Q: What does r2SCAN+rVV10//rev-vdW-DF2 give for Ir(CH2CHCH2)2(ads) → Ir(CH2CHCH2)(CH2CHCH)(ads) + H(ads) on the Ir(211) surface (remark: the same calculation in rev-vdW-DF2 missed its lab check)?
A: The activation barrier relative to the adsorbed reactant is 0.35 eV.